DFT results

Q: What does HSE06 give for the Au$_\text{Si}$-Li$_\text{i}$ complex in diamond cubic Si (Fd-3m, no. 227) (charge -1, spin 1/2, about C1 symmetry, nucleus: Si with 4 Si at 2.33 to 2.36 Å, 5.92 Å from the atom with the most spin) (remark: the isotropic part lacks core polarization)?
A: The smallest-magnitude principal value of the ²⁹Si hyperfine tensor is -17.5 MHz, the ²⁹Si principal hyperfine coupling constant (intermediate in magnitude) is -18.0 MHz and the ²⁹Si A-tensor eigenvalue of greatest magnitude is -28.3 MHz.

Task: estimate the HSE06 result for P on Si's site next to a vacancy of C in 3C-SiC (F-43m) (3C polytype, charge 0, spin 1/2, about Cs symmetry, nucleus: Si with 3 C at 1.87 to 1.89 Å, with the most spin) (remark: the isotropic part lacks core polarization).
Answer: smallest-magnitude principal value of the ²⁹Si hyperfine tensor -309 MHz, ²⁹Si principal hyperfine coupling constant (intermediate in magnitude) -311 MHz and ²⁹Si A-tensor eigenvalue of greatest magnitude -439 MHz